First-principles data

beta-N4Sn3 (0001) (3.4 Å film) was studied in PBEsol, where its EA equals 4.90 eV.
Within HSE06@PBE, a sheet of ZnSnBr6 (space group R3) (3 layers) is found to have a theoretical Eg of 2.94 eV.